Computed values

Formula	Symmetry	Functional	Result
ordered Mg₀.₈Hg₀.₂S	#160	r²SCAN	mean on-site interatomic force constant (IFC) for Mg 110 N/m; mean on-site interatomic force constant (IFC) for Hg 78 N/m; mean on-site interatomic force constant (IFC) for S 122 N/m
Cu₆TaVTe₈	#115	r²SCAN+rVV10 and r²SCAN	mean polar LO phonon energy 15 meV